Simulation summary

When gallium-doped silicon with a dopant concentration of 10^20 cm⁻³, grown at 1200 °C under a hydrogen partial pressure of 10^−2.5 bar and subsequently annealed at 400 °C is calculated with HSE (25% exact exchange in Si, 33% in Ge) defect energies with mass action, the log₁₀ of the hole density in cm⁻³ is 20.00, the common logarithm of the solubility per cubic centimeter is 20.06 and the supersaturation of the dopant is -0.0361 eV.
When nitrogen-doped ZnSe containing 42 mol% ZnS, with a dopant concentration of 10^15.6 cm⁻³, after growth in 10^0 bar of hydrogen at 600 °C and anion share 0.35 followed by annealing at 600 °C is calculated with VASP (PBEsol with hybrid band edges) (remark: hydrogen from H2 or its compound with the anion, whichever gives it the lower chemical potential), the log₁₀ of the hole density in cm⁻³ is 15.53, the log10 of the compensating charge concentration in cm⁻³ is 13.63 and the supersaturation of the dopant is -0.259 eV.
We ran HSE (25% exact exchange in Si, 33% in Ge) defect energies with mass action on Ge, doped with 10^20.02 cm⁻³ Ga, grown at 850 °C and found that its log₁₀ of the hole density in cm⁻³ is 20.02, its common logarithm of the solubility per cubic centimeter is 20.68 and its supersaturation of the dopant is -0.458 eV.
We ran HSE (33% exact exchange) defect energies in mass action on SnS with dopant densities of 10^20.5 cm⁻³ for Na and 10^20.4 cm⁻³ for Sb after growth at 700 °C with anion share 0.8 and found that its log₁₀ of the hole density in cm⁻³ is 19.90, its common logarithm of the solubility per cubic centimeter is 20.56 and its supersaturation of the dopant is -0.0574 eV.
We ran VASP (PBEsol) on Na-doped SnS (10^17 cm⁻³) grown at 400 °C with an anion share of 1 and found that its log₁₀ of the hole density in cm⁻³ is 19.38, its common logarithm of the solubility per cubic centimeter is 20.31 and its supersaturation of the dopant is -0.621 eV.
We ran VASP (PBEsol with hybrid band edges) on SnSe:Na (20% SnS, [Na] = 10^18.8 cm⁻³, growth temperature 400 °C, anion share 1) and found that its log₁₀ of the hole density in cm⁻³ is 18.90, its log10 of the compensating charge concentration in cm⁻³ is 12.39 and its supersaturation of the dopant is -0.282 eV.
When GaP doped to 10^17.5 cm⁻³ with beryllium and grown at 1000 °C in 10^−2 bar of hydrogen with the anion chemical potential a fraction 0.7 of the way from the anion-poor to the anion-rich limit is calculated with VASP (PBEsol with hybrid band edges), the log₁₀ of the hole density in cm⁻³ is 17.45, the acceptor binding energy is 0.0392 eV and the supersaturation of the dopant is -0.881 eV.
We ran VASP (PBEsol with hybrid band edges) on CuInS2, doped with 10^19.3 cm⁻³ Cd, grown at 925 °C with anion share 1 and copper share 1 and found that its log₁₀ of the hole density in cm⁻³ is 17.81, its log10 of the compensating charge concentration in cm⁻³ is 19.66 and its supersaturation of the dopant is -0.268 eV.
We ran VASP (PBEsol with hybrid band edges) on ZnTe:As (35% CdTe, [As] = 10^17.8 cm⁻³, growth temperature 800 °C, anion share 0.6) and found that its log₁₀ of the hole density in cm⁻³ is 17.64, its acceptor binding energy is 0.0577 eV, its log10 of the compensating charge concentration in cm⁻³ is 14.92 and its supersaturation of the dopant is -0.215 eV.
We ran VASP (PBEsol) on Si, doped with 10^18.9 cm⁻³ B, grown at 1100 °C and found that its log₁₀ of the hole density in cm⁻³ is 18.90, its acceptor binding energy is 0.0263 eV and its supersaturation of the dopant is -0.360 eV.
We ran our DFT code (r²SCAN) on ZnTe, doped with 10^20 cm⁻³ As, grown at 1000 °C with anion share 0.4 and found that its log₁₀ of the hole density in cm⁻³ is 20.00, its acceptor binding energy is 0.0447 eV, its log10 of the compensating charge concentration in cm⁻³ is 14.86 and its supersaturation of the dopant is -0.189 eV.
We ran VASP (PBEsol with hybrid band edges) on GaAs, doped with 10^20.45 cm⁻³ Hg, grown at 1000 °C with anion share 0 and found that its log₁₀ of the hole density in cm⁻³ is 19.69, its acceptor binding energy is 0.0394 eV and its supersaturation of the dopant is 1.03 eV.
We ran HSE06 defect energies in mass action on GaSe, doped with 10^17.8 cm⁻³ Zn, grown at 900 °C with anion share 0.9 and found that its log₁₀ of the hole density in cm⁻³ is 16.13 and its supersaturation of the dopant is -0.0590 eV.
We ran HSE06 defect energies in mass-action equilibrium on Cu2O, doped with 10^17.5 cm⁻³ Na, grown at 575 °C with anion share 1 and found that its log₁₀ of the hole density in cm⁻³ is 17.13.
We ran HSE06 defect energies in mass action on 10^20.15 cm⁻³ Al-doped 4H-SiC from growth at 2100 °C and anion share 1 and found that its log₁₀ of the hole density in cm⁻³ is 19.13, its log10 of the compensating charge concentration in cm⁻³ is 17.18 and its supersaturation of the dopant is -0.0406 eV.
We ran our DFT code (r²SCAN) on (Ta, O)-codoped MoS$_2$ (10^18.5 and 10^16.6 cm⁻³, respectively) grown at 600 °C with anion share 1 under a hydrogen partial pressure of 10^−4 bar and post-annealed at 600 °C (remark: hydrogen from H2 or its compound with the anion, whichever gives it the lower chemical potential) and found that its log₁₀ of the hole density in cm⁻³ is 18.02, its acceptor binding energy is 0.0980 eV and its supersaturation of the dopant is 0.0941 eV.
We ran HSE (25% exact exchange in Si, 33% in Ge) defect energies with mass action on (Ga, Sn)-codoped Ge (N_Ga = 10^20.44 cm⁻³, N_Sn = 10^20 cm⁻³, T$_{growth}$ = 900 °C) and found that its log₁₀ of the hole density in cm⁻³ is 20.44.
We ran HSE06 defect energies in mass action on MoTe2, doped with 10^19.5 cm⁻³ Nb, grown at 650 °C with anion share 0.3 and found that its log₁₀ of the hole density in cm⁻³ is 18.93 and its supersaturation of the dopant is -0.545 eV.
We ran VASP (PBEsol with hybrid band edges) on Li-doped SnSe (10^18.9 cm⁻³) grown at 475 °C with an anion share of 1 and found that its log₁₀ of the hole density in cm⁻³ is 19.10, its acceptor binding energy is 0.00087 eV, its log10 of the compensating charge concentration in cm⁻³ is 14.47 and its supersaturation of the dopant is -0.215 eV.
When CdTe with 50% ZnTe, doped with 10^17 cm⁻³ Li, grown at 1000 °C with anion share 0.65 is calculated with VASP (PBEsol), the log₁₀ of the hole density in cm⁻³ is 18.76, the acceptor binding energy is 0.0472 eV, the common logarithm of the solubility per cubic centimeter is 21.26 and the supersaturation of the dopant is -1.14 eV.
We ran VASP (PBEsol with hybrid band edges) on InAs:Zn (47% GaAs, [Zn] = 10^17.9 cm⁻³, growth temperature 700 °C, anion share 0.58) and found that its log₁₀ of the hole density in cm⁻³ is 17.84, its acceptor binding energy is 0.0190 eV, its log10 of the compensating charge concentration in cm⁻³ is 14.81, its common logarithm of the solubility per cubic centimeter is 20.11 and its supersaturation of the dopant is -0.721 eV.
We ran VASP (PBEsol) on Be-doped BAs (10^18.75 cm⁻³) grown at 900 °C with an anion share of 0.1 and found that its log₁₀ of the hole density in cm⁻³ is 18.75, its common logarithm of the solubility per cubic centimeter is 19.87 and its supersaturation of the dopant is -0.467 eV.
We ran VASP (PBEsol with hybrid band edges) on Nb-doped WS$_2$ (10^20.56 cm⁻³) grown at 650 °C with an anion share of 0.3 and found that its log₁₀ of the hole density in cm⁻³ is 20.56 and its supersaturation of the dopant is 0.502 eV.
When CuGaO$_2$ containing 10^20.1 Mg atoms/cm³, grown at 1100 °C, anion richness 0.8 (0 = anion-poor, 1 = anion-rich) and copper share 1 is calculated with our DFT code (r²SCAN), the log₁₀ of the hole density in cm⁻³ is 20.18, the log10 of the compensating charge concentration in cm⁻³ is 15.91 and the supersaturation of the dopant is -0.710 eV.
When CuInSe$_2$ containing 10^20.3 Zn atoms/cm³, grown at 950 °C, anion richness 0.8 (0 = anion-poor, 1 = anion-rich) and copper share 1 is calculated with VASP (PBEsol), the log₁₀ of the hole density in cm⁻³ is 20.77, the acceptor binding energy is 0.0386 eV, the common logarithm of the solubility per cubic centimeter is 21.42 and the supersaturation of the dopant is -0.306 eV.
When a CuGaS$_2$–CuGaSe$_2$ alloy (47% CuGaSe$_2$) with zinc and silver doping concentrations of 10^20.7 and 10^20.7 cm⁻³, respectively (growth temperature 950 °C, anion share 1, copper share 1) is calculated with VASP (PBEsol with hybrid band edges), the log₁₀ of the hole density in cm⁻³ is 18.23 and the supersaturation of the dopant is -0.198 eV.
When Mg-doped GaAs (10^18.3 cm⁻³) grown at 520 °C with an anion share of 0.9 is calculated with VASP (PBEsol with hybrid band edges), the log₁₀ of the hole density in cm⁻³ is 18.29, the log10 of the compensating charge concentration in cm⁻³ is 16.18 and the supersaturation of the dopant is 0.169 eV.
We ran VASP (PBEsol) on zinc-doped GaP with a dopant concentration of 10^17.45 cm⁻³, annealed at 550 °C after growth at 550 °C, an anion share of 0.45 and a hydrogen partial pressure of 10^−1 bar and found that its log₁₀ of the hole density in cm⁻³ is 17.40 and its supersaturation of the dopant is -0.737 eV.
We ran VASP (PBEsol) on Be-doped AlSb (10^19.5 cm⁻³) grown at 550 °C with an anion share of 0.8 and found that its log₁₀ of the hole density in cm⁻³ is 19.50, its acceptor binding energy is 0.0286 eV and its supersaturation of the dopant is -0.0214 eV.
We ran VASP (PBEsol with hybrid band edges) on Be-doped GaAs (10^19.3 cm⁻³) grown at 500 °C with an anion share of 1 and found that its log₁₀ of the hole density in cm⁻³ is 19.27 and its supersaturation of the dopant is 0.0985 eV.
When lithium-doped ZnSe containing 25 mol% ZnS, with a dopant concentration of 10^15.3 cm⁻³, after growth in 10^−1 bar of hydrogen at 1000 °C and anion share 0.83 followed by annealing at 500 °C is calculated with HSE (33% exact exchange) defect energies in mass action (remark: hydrogen from H2 or its compound with the anion, whichever gives it the lower chemical potential), the log₁₀ of the hole density in cm⁻³ is 15.83 and the log10 of the compensating charge concentration in cm⁻³ is 12.35.
When Ge with 50% Si, doped with 10^20.1 cm⁻³ Ga, grown at 900 °C is calculated with HSE with exchange set by host (25% Si, 33% Ge), the log₁₀ of the hole density in cm⁻³ is 20.10, the acceptor binding energy is 0.0306 eV and the supersaturation of the dopant is -0.0990 eV.